{"compound": "SrZnO2", "space_group": "P4/mmm", "method": "PET-OMat-S (machine-learned potential)", "remark": "without LO-TO splitting", "maximum zone-center phonon frequency (no LO-TO splitting) [cm^-1]": 458}
{"compound": "Pb2Cd6S7Se", "space_group": "P3m1", "method": "TASK", "electron band mass [m_0]": 0.37}